According to HSE06, a complex of Mg replacing Hf and Ta replacing Hf in polar orthorhombic hafnia (#29) (remark: some electrons of Mg_Hf–Ta_Hf(-7) may be the host's own; Mg_Hf–Ta_Hf(-7) may not be converged; shallow levels aren't counted) has a lowest stable charge state q_min of -7 e. According to HSE06, a complex of Al replacing Si and an interstitial K atom in low quartz (silica) (remark: the host may rearrange around Al_Si–K_i(-2); some electrons of Al_Si–K_i(-2) may be the host's own; shallow levels aren't counted) has a lowest stable charge state q_min of -2 e. According to HSE06, a complex of N replacing O and an interstitial H atom in α-aluminum oxide (remark: shallow levels aren't counted) has a lowest stable charge state q_min of -2 e. At the HSE06 level, a complex of La replacing Zr and an interstitial H atom in monoclinic zirconium dioxide (#14) (remark: shallow levels aren't counted) shows a lowest stable charge state q_min of -2 e. According to HSE06, a complex of a C-on-Si antisite defect and an interstitial N atom in 4H-silicon carbide (remark: C_Si–N_i(-1) can rearrange into a lower defect; C_Si–N_i can rearrange into a lower defect; shallow levels aren't counted) has a lowest stable charge state q_min of -1 e. At the HSE06 level, a complex of Hf replacing Si and Mg replacing Si in beta-silicon nitride (#176) (remark: shallow levels aren't counted) shows a lowest stable charge state q_min of -2 e. At the HSE06 level, a complex of Mn replacing Ga and the Ga self-interstitial in wurtzite gallium nitride (#186) (remark: Mn_Ga–Ga_i(+1) has rearranged away from the named sites; shallow levels aren't counted) shows a lowest stable charge state q_min of 1 e.